## SnThK2Te4 (space group P2/m), Sn-119 Moessbauer spectrometry
r2SCAN+rVV10 results
δ(Sn) relative to CaSnO3 or SnO2: 3.74 mm/s
quadrupolar splitting for Sn: -0.28 mm/s
electric field gradient (EFG) Vzz at tin nuclei: 3.43 ×10²¹ V/m²
EFG asymmetry (Sn): 0.01

## Sn2Ti8Te (space group C2/m), Sn-119 Moessbauer spectrometry
r2SCAN results
δ(Sn) relative to CaSnO3 or SnO2: 1.57 mm/s
quadrupolar splitting for Sn: -0.27 mm/s
electric field gradient (EFG) Vzz at tin nuclei: 3.26 ×10²¹ V/m²
EFG asymmetry (Sn): 0.18

## Sn4ZnRh (space group I4/mcm), Sn-119 Moessbauer spectrometry
r2SCAN results
δ(Sn) relative to CaSnO3 or SnO2: 2.39 mm/s
quadrupolar splitting for Sn: -0.37 mm/s
electric field gradient (EFG) Vzz at tin nuclei: 4.00 ×10²¹ V/m²
EFG asymmetry (Sn): 0.80

## EuSn (space group Cmcm), 119Sn Mössbauer spectrum
r2SCAN results
δ(Sn) relative to CaSnO3 or SnO2: 1.97 mm/s
quadrupolar splitting for Sn: 1.50 mm/s
electric field gradient (EFG) Vzz at tin nuclei: -17.3 ×10²¹ V/m²
EFG asymmetry (Sn): 0.51

## SnPdRhY (space group F-43m), Sn-119 Moessbauer spectrometry
r2SCAN results
δ(Sn) relative to CaSnO3 or SnO2: 1.51 mm/s
quadrupolar splitting for Sn: 0.00 mm/s

## BiSnBa2As (space group P2_1/m), Sn-119 Moessbauer spectrometry
r2SCAN+rVV10 results
δ(Sn) relative to CaSnO3 or SnO2: 2.29 mm/s
quadrupolar splitting for Sn: 1.09 mm/s
electric field gradient (EFG) Vzz at tin nuclei: -12.6 ×10²¹ V/m²
EFG asymmetry (Sn): 0.51

## SnAg2Sr2 (space group P4/mbm), Sn-119 Moessbauer spectrometry
r2SCAN results
δ(Sn) relative to CaSnO3 or SnO2: 2.11 mm/s
quadrupolar splitting for Sn: -0.27 mm/s
electric field gradient (EFG) Vzz at tin nuclei: 3.30 ×10²¹ V/m²
EFG asymmetry (Sn): 0.00

## Rh4Zn3Sn (space group R-3m), 119Sn Mössbauer spectrum
r2SCAN results
δ(Sn) relative to CaSnO3 or SnO2: 1.28 mm/s
quadrupolar splitting for Sn: -0.01 mm/s
electric field gradient (EFG) Vzz at tin nuclei: 0.104 ×10²¹ V/m²
EFG asymmetry (Sn): 0.00